BEEF-vdW predicts that tetragonal W3MoSi8 in P4/mmm has a mean density of states in a window of roughly ±0.4 eV centred on E_F of 0.127 states/eV per atom. HSE predicts that Cs2Ba2AsSb in P4mm has a V/N of 49.7 Å^3/atom. HISS predicts that cubic Sn7C in P-43m has a mean density of states in a window of roughly ±0.4 eV centred on E_F of 0.210 states/eV per atom. OFR2 predicts that orthorhombic WHg2TlF6 in Immm has a mean density of states in a window of roughly ±0.2 eV centred on E_F of 1.554 states/eV per atom. GGA-PBEsol gives a neutral Pd antisite on the Hf site in tetragonal HfPd2Si2 in I4/mmm (25 atoms per supercell) a mean density of states in a window of roughly ±0.4 eV centred on E_F of 0.485 states/eV per atom. GGA-PBEsol gives an In-on-Ag substitution in tetragonal LaPd4Ag2 in I4/mmm (on 1 of 8 sublattice sites) a mean density of states in a window of roughly ±0.4 eV centred on E_F of 0.392 states/eV per atom. HSE gives the (110) surface of Ba3LaAg4 in P4/mmm (11.1 Å film) (remark: doubtful) a mean density of states in a window of roughly ±0.2 eV centred on E_F of 0.844 states/eV per atom. r²SCAN predicts that a Zn-on-Ga substitution in tetragonal CuHg2GaSe4 in I-4 (on 1 of 5 sublattice sites) has an a-axis length of 5.920 Å, a lattice parameter c of 11.55 Å, a ⟨d⟩ from the doped site to its 4 NNs of 2.449 Å and a volume change per atom of -0.261 %. HSE predicts that a Mo-on-Cr substitution in cubic Sc2CrH6 in Fm-3m (on 1 of 4 sublattice sites) has an energy of substitution of -0.27 eV. optB88-vdW gives hexagonal Zr2Co3Al in P6_3/mmc (remark: doubtful: the average over energy may be far from the value at the Fermi level itself, and can even change the other way) a mean density of states in a window of roughly ±0.4 eV centred on E_F of 0.958 states/eV per atom. r²SCAN predicts that an Au-on-Pt substitution in orthorhombic PtTe5 in Cmmm (on 1 of 6 sublattice sites) has an a-axis length of 4.061 Å, a b lattice parameter of 15.26 Å, a lattice parameter c of 6.114 Å, a ⟨d⟩ from the doped site to its 6 NNs of 2.960 Å and a volume change per atom of -0.276 %. GGA-PBEsol predicts that a (010) film of SrRuSi2 (about 8 Å thick (on the ordered crystal's own axes)) has an a-axis length of 4.605 Å, a b lattice parameter of 8.355 Å, an average distance from each atom to its closest neighbor of 2.536 Å and a geometric thickness (center to center of the outermost atoms) of 6.492 Å. PET-MAD-S 1.6 (machine-learned potential) gives Se substituting for As (site 1 of 2) in Cd2Sn2As3Sb in C2 (1 in 12) an energy of substitution of -0.46 eV. HSE gives a neutral In vacancy in Hf6In2N in Fm-3m (36-atom cell, from the pure elements) (remark: doubtful: it includes the strain energy of another functional's geometry) an E_form of 4.38 eV. EAM (force field) gives the (11-20) surface of CoPt2Cu in R3m (8.0 Å film) a surface energy per unit area of 2.37 J m⁻². r²SCAN predicts that a vanadium-on-Mo substitution (next to 6 Mo and 2 Nb) in orthorhombic NbW3Mo8 in Cmmm (12.5% V-doped) has an a-axis length of 4.466 Å, a b lattice parameter of 9.450 Å, a lattice parameter c of 8.918 Å, a ⟨d⟩ from the doped site to its 8 NNs of 2.726 Å and a volume change per atom of -1.255 %. r²SCAN gives an As-on-Ge substitution (4-fold site) in orthorhombic LiLaGe2 in Pnma (on 1 of 16 sublattice sites) an a-axis length of 7.887 Å, a b lattice parameter of 4.012 Å, a lattice parameter c of 10.91 Å, a ⟨d⟩ from the doped site to its 4 NNs of 2.629 Å and a volume change per atom of -0.232 %. GGA-PBEsol gives a Zn-on-In substitution in cubic Ti2NbIn in Fm-3m (on 1 of 8 sublattice sites) an energy of substitution of 0.37 eV. SCAN+rVV10 gives a neutral missing Pd atom in monoclinic Y2PdGa in P2_1/m (32-atom host supercell, chemical potentials taken from the elemental phases) (remark: doubtful: it includes the strain energy of another functional's geometry) an E_form of 2.71 eV. TPSS predicts that cubic Sr2RuH6(110) in Fm-3m (t_film = 10.6 Å) has a theoretical E_gap of 2.11 eV. HISS+SOC gives an ultrathin sheet of monoclinic Ge3S2I2 in C2/m (layer count 2) (remark: doubtful: the result may have an error that comes from the set-up or the analysis) a m_e* of 0.17 m₀. HISS predicts that orthorhombic InBr2(001) in Pnna (t_film = 5.2 Å) has a theoretical E_gap of 4.33 eV. GGA-PBEsol gives triclinic Ca4Ta4SO13 in P1 (near pair) a theoretical largest E_g near the Fermi energy of 1.640 eV and a theoretical energy gap between occupied and unoccupied states of 1.640 eV. rev-vdW-DF2 predicts that a neutral missing Hf atom (site 3 of 6) in rhombohedral Hf6ZrCN6 in R3m (42 atoms per supercell) has a mean density of states in a window of roughly ±0.4 eV centred on E_F of 0.237 states/eV per atom.